We ran finite-field PBEsol on those unreacted Ge-H bonds that were held in place (3 per cell) around the step Ge-H* + Hf(NEtMe)4 → Ge-Hf(NEtMe)3* + HNEtMe on Ge(100)-(2×1), with one H on each dimer atom (1.3 nm² cell) (remark: not checked against measurements; the product may have lower forms; each bond is taken as a local mode) and found that its total IR intensity of their stretching modes after the reaction step (electric field normal to the surface) is 53 km/mol.

When those unreacted O-H bonds that were held in place (5 per cell) around the step O-H* + SiMe3(NMe2) → O-SiMe3* + HNMe2 on (111)-oriented bixbyite In$_{2}$O$_{3}$ with a hydroxylated surface (bridging OH: 3.4 nm⁻²) (1.8 nm² surface cell) is calculated with finite-field PBEsol (remark: not checked against measurements; the product may have lower forms; each bond is taken as a local mode), the total IR intensity of their stretching modes after the reaction step (electric field normal to the surface) is 80 km/mol.